| crystal | symmetry | method | single-crystal elastic constant C44 [GPa] | isotropic Poisson ratio (VRH) | longitudinal wave speed cL in a polycrystal [km s⁻¹] | speed of sound (shear waves, polycrystal) [km s⁻¹] | Debye temperature from elastic wave velocities [K] |
|---|---|---|---|---|---|---|---|
| ordered Mg0.2Zn0.8Se0.4Te0.6 | R3m | MACE-MPA-0 (machine-learned potential) | 15.25 | 0.318 | 3.799 | 1.963 | 214.7 |
| Al5As4Bi | I-4 | GFN1-xTB (tight binding) | 28.60 | 0.325 | 4.327 | 2.204 | 253.5 |
| CaLaMn4Ge4 | P4/mmm | PET-OMat-S (machine-learned potential) | 64.09 | 0.261 | 4.936 | 2.806 | 355.5 |
| RbCsAg2Te2 | P-3m1 | PET-MAD-S 1.6 (machine-learned potential) | 11.69 | 0.271 | 2.935 | 1.646 | 164.9 |